Calculated properties

vdW-DF3-opt2 run on Ca5 P8 in C2/m, substitutional La impurity at the Ca site (site 1 of 3), 1 out of 10 finished: substitution energy E_sub = 0.07 eV
r2SCAN run on AgAlO2 in Pna21, Cd substituting for Al, 1 in 8 finished: substitution energy E_sub = 7.28 eV